Simulation summary

Q: What does r2SCAN+U give for the chromium tungsten oxide CrWO4 [No. 65] (at 600 K)?
A: The frequency below which heat is carried in 100 nm grains (50%) is 125 cm-1 and the frequency below which heat is carried in 100 nm grains (90%) is 320 cm-1.

Task: estimate the DFT-r2SCAN result for Ag2GeTeO6 [No. 163] (at 300 K).
Answer: frequency below which heat is carried in 100 nm grains (50%) 174 cm-1 and frequency below which heat is carried in 100 nm grains (90%) 346 cm-1